{"formula": "gaseous WBr", "case": "name: tungsten monobromide", "xc": "r2SCAN-D4//ωB97X-D3(BJ)", "remark": "not checked against measurements; includes a large, rough spin-orbit shift", "vertical ionization energy [eV]": 7.99, "adiabatic ionization energy [eV]": 7.84, "vertical electron affinity [eV]": 1.30}
{"formula": "gaseous SbMe2", "case": "name: dimethylantimony", "xc": "ωB97M-V//ωB97X-D3(BJ)", "remark": "not checked against measurements", "vertical ionization energy [eV]": 7.54, "adiabatic ionization energy [eV]": 7.47, "vertical electron affinity [eV]": 0.75, "adiabatic electron affinity [eV]": 0.84, "anion vertical detachment energy [eV]": 0.84}
{"formula": "gaseous MoCl4(PMe3)", "case": "name: tetrachloro(trimethylphosphine)molybdenum", "xc": "B2GP-PLYP-D3(BJ)//ωB97X-D3(BJ)", "remark": "not checked against measurements", "vertical ionization energy [eV]": 7.90, "adiabatic ionization energy [eV]": 7.79, "vertical electron affinity [eV]": 1.71, "adiabatic electron affinity [eV]": 2.56, "anion vertical detachment energy [eV]": 3.10}
{"formula": "gaseous MoF4Cl", "case": "name: chlorotetrafluoromolybdenum", "xc": "ωB97M-V//ωB97X-D3(BJ)", "remark": "not checked against measurements", "vertical ionization energy [eV]": 10.30, "adiabatic ionization energy [eV]": 9.94, "vertical electron affinity [eV]": 2.73, "adiabatic electron affinity [eV]": 3.70, "anion vertical detachment energy [eV]": 4.26}
{"formula": "gaseous Ru(EtCp)2", "case": "name: bis(ethylcyclopentadienyl)ruthenium", "xc": "r2SCAN-D4//ωB97X-D3(BJ)", "remark": "an electronic state is unsure", "vertical ionization energy [eV]": 6.97}
{"formula": "gaseous CuH(hfac)", "case": "name: (hexafluoroacetylacetonato)hydridocopper", "xc": "PBE0-D3(BJ)//ωB97X-D3(BJ)", "remark": "not checked against measurements", "vertical ionization energy [eV]": 10.04, "adiabatic ionization energy (the cation is rearranged) [eV]": 7.33}
{"formula": "gaseous Mo(NH2)", "case": "name: amidomolybdenum", "xc": "r2SCAN-D4//ωB97X-D3(BJ)", "remark": "not checked against measurements; a structure keeps a stray imaginary mode", "vertical ionization energy [eV]": 6.83, "adiabatic ionization energy [eV]": 6.78, "vertical electron affinity [eV]": 0.34, "adiabatic electron affinity [eV]": 0.40}
{"formula": "gaseous Ni(OH)", "case": "name: hydroxonickel", "xc": "B2GP-PLYP-D3(BJ)//ωB97X-D3(BJ)", "remark": "not checked against measurements; spin-contaminated; an electronic state is unsure", "vertical ionization energy [eV]": 8.18, "adiabatic ionization energy [eV]": 8.06, "vertical electron affinity [eV]": 1.13}
{"formula": "gaseous tBuBr", "case": "name: tert-butyl bromide", "xc": "r2SCAN-D4//ωB97X-D3(BJ)", "remark": "this method's mean absolute error is over its lab check's limit", "vertical ionization energy [eV]": 9.76}
{"formula": "gaseous N(OH)", "case": "name: hydroxonitrogen", "xc": "CCSD(T)//ωB97X-D3(BJ)", "remark": "not checked against measurements", "vertical ionization energy [eV]": 10.28, "adiabatic ionization energy [eV]": 9.76}
{"formula": "gaseous CH2C≡CH", "case": "name: propargyl radical", "xc": "PBE0-D3(BJ)//ωB97X-D3(BJ)", "remark": "not checked against measurements", "vertical ionization energy [eV]": 8.77, "vertical electron affinity [eV]": 0.58, "anion vertical detachment energy [eV]": 1.37}
{"formula": "gaseous Se(NMe2)(OH)", "case": "name: (dimethylamido)(hydroxo)selenium", "xc": "PBE0-D3(BJ)//ωB97X-D3(BJ)", "remark": "not checked against measurements", "vertical ionization energy [eV]": 8.54, "adiabatic ionization energy [eV]": 7.61, "adiabatic electron affinity [eV]": 0.32, "anion vertical detachment energy [eV]": 1.92}
{"formula": "gaseous PH2(SMe)", "case": "name: (methanethiolato)phosphine", "xc": "r2SCAN-D4//ωB97X-D3(BJ)", "remark": "not checked against measurements", "vertical ionization energy [eV]": 9.08, "adiabatic ionization energy [eV]": 8.36}
{"formula": "gaseous MgMe(NH2)", "case": "name: amido(methyl)magnesium", "xc": "B2GP-PLYP-D3(BJ)//ωB97X-D3(BJ)", "remark": "not checked against measurements", "vertical ionization energy [eV]": 8.63, "adiabatic ionization energy [eV]": 8.34}
{"formula": "gaseous RuHCl2", "case": "name: dichlorohydridoruthenium", "xc": "CCSD(T)//ωB97X-D3(BJ)", "remark": "not checked against measurements", "vertical ionization energy [eV]": 9.97, "adiabatic ionization energy [eV]": 9.71, "vertical electron affinity [eV]": 2.38, "adiabatic electron affinity [eV]": 2.53, "anion vertical detachment energy [eV]": 2.69}
{"formula": "gaseous HfCl3(NHtBu)", "case": "name: (tert-butylamido)trichlorohafnium", "xc": "PBE0-D3(BJ)//ωB97X-D3(BJ)", "remark": "not checked against measurements", "vertical ionization energy [eV]": 9.12, "adiabatic ionization energy [eV]": 8.62, "vertical electron affinity [eV]": 0.17, "adiabatic electron affinity [eV]": 0.57, "anion vertical detachment energy [eV]": 1.72}
{"formula": "gaseous Sn(vinyl)3", "case": "name: trivinyltin", "xc": "PBE0-D3(BJ)//ωB97X-D3(BJ)", "remark": "not checked against measurements", "vertical ionization energy [eV]": 7.10, "adiabatic ionization energy [eV]": 6.17, "vertical electron affinity [eV]": 1.24, "adiabatic electron affinity [eV]": 1.87, "anion vertical detachment energy [eV]": 2.42}
{"formula": "gaseous BCl2(OSiH3)", "case": "name: dichloro(siloxy)borane", "xc": "r2SCAN-D4//ωB97X-D3(BJ)", "remark": "not checked against measurements", "vertical ionization energy [eV]": 10.84, "adiabatic ionization energy [eV]": 10.35}
{"formula": "gaseous Al(nBu)Cl2", "case": "name: butyldichloroaluminium", "xc": "CCSD(T)//ωB97X-D3(BJ)", "vertical ionization energy [eV]": 10.29, "adiabatic ionization energy [eV]": 9.24}
{"formula": "gaseous Mo(NtBu)2H2", "case": "name: bis(tert-butylimido)dihydridomolybdenum", "xc": "ωB97M-V//ωB97X-D3(BJ)", "remark": "not checked against measurements", "vertical ionization energy [eV]": 8.90, "adiabatic ionization energy [eV]": 8.23, "vertical electron affinity [eV]": 0.85, "adiabatic electron affinity [eV]": 1.41, "anion vertical detachment energy [eV]": 1.95}
{"formula": "gaseous GaOCl", "case": "name: chlorooxogallium", "xc": "CCSD(T)//ωB97X-D3(BJ)", "remark": "not checked against measurements", "vertical ionization energy [eV]": 10.53, "adiabatic ionization energy [eV]": 10.29, "vertical electron affinity [eV]": 0.76, "adiabatic electron affinity [eV]": 1.73, "anion vertical detachment energy [eV]": 2.78}
{"formula": "gaseous SnMe2(SiH3)", "case": "name: dimethyl(silyl)tin", "xc": "B2GP-PLYP-D3(BJ)//ωB97X-D3(BJ)", "remark": "not checked against measurements", "vertical ionization energy [eV]": 7.20, "adiabatic ionization energy [eV]": 6.38, "vertical electron affinity [eV]": 1.15, "adiabatic electron affinity [eV]": 1.88, "anion vertical detachment energy [eV]": 2.38}
{"formula": "gaseous CoI2", "case": "name: cobalt diiodide", "xc": "B2GP-PLYP-D3(BJ)//ωB97X-D3(BJ)", "remark": "not checked against measurements", "vertical ionization energy [eV]": 9.01, "adiabatic electron affinity [eV]": 3.14}
{"formula": "gaseous (CF3)2CO", "case": "name: hexafluoroacetone", "xc": "ωB97M-V//ωB97X-D3(BJ)", "vertical ionization energy [eV]": 11.88, "adiabatic ionization energy [eV]": 11.22, "adiabatic electron affinity [eV]": 1.42}
{"formula": "gaseous GeMe3(SMe)", "case": "name: (methanethiolato)trimethylgermane", "xc": "r2SCAN-D4//ωB97X-D3(BJ)", "remark": "not checked against measurements", "vertical ionization energy [eV]": 8.20, "adiabatic ionization energy [eV]": 7.99}
{"formula": "gaseous ReCl5", "case": "name: rhenium pentachloride", "xc": "r2SCAN-D4//ωB97X-D3(BJ)", "remark": "not checked against measurements", "vertical ionization energy [eV]": 9.04, "adiabatic ionization energy [eV]": 9.17, "vertical electron affinity [eV]": 3.07, "adiabatic electron affinity [eV]": 3.61, "anion vertical detachment energy [eV]": 4.06}
{"formula": "gaseous SiMe(NEt2)", "case": "name: (diethylamido)(methyl)silicon", "xc": "CCSD(T)//ωB97X-D3(BJ)", "remark": "not checked against measurements", "vertical ionization energy [eV]": 7.90, "adiabatic ionization energy [eV]": 7.46}
{"formula": "gaseous TiCl2(OEt)", "case": "name: dichloro(ethoxo)titanium", "xc": "CCSD(T)//ωB97X-D3(BJ)", "remark": "not checked against measurements; a large triples correction", "vertical ionization energy [eV]": 8.23, "adiabatic ionization energy [eV]": 7.94}
{"formula": "gaseous ZrF4(CO)", "case": "name: carbonyltetrafluorozirconium", "xc": "B2GP-PLYP-D3(BJ)//ωB97X-D3(BJ)", "remark": "not checked against measurements", "vertical ionization energy [eV]": 14.07, "adiabatic electron affinity [eV]": 1.08, "anion vertical detachment energy [eV]": 2.29}
{"formula": "gaseous WCl5(NEtMe)", "case": "name: pentachloro(ethylmethylamido)tungsten", "xc": "PBE0-D3(BJ)//ωB97X-D3(BJ)", "remark": "not checked against measurements", "vertical ionization energy [eV]": 9.35, "vertical electron affinity [eV]": 3.35, "adiabatic electron affinity [eV]": 3.56, "anion vertical detachment energy [eV]": 3.70}
{"formula": "gaseous Al(CF3)2", "case": "name: bis(trifluoromethyl)aluminium", "xc": "PBE0-D3(BJ)//ωB97X-D3(BJ)", "remark": "not checked against measurements", "vertical ionization energy [eV]": 9.12, "adiabatic ionization energy (the cation is rearranged) [eV]": 5.44, "vertical electron affinity [eV]": 1.95, "adiabatic electron affinity [eV]": 2.43, "anion vertical detachment energy [eV]": 2.90}
{"formula": "gaseous Zn(NEt2)", "case": "name: (diethylamido)zinc", "xc": "B2GP-PLYP-D3(BJ)//ωB97X-D3(BJ)", "remark": "not checked against measurements", "vertical ionization energy [eV]": 7.33, "vertical electron affinity [eV]": 0.97, "adiabatic electron affinity [eV]": 1.28, "anion vertical detachment energy [eV]": 1.60}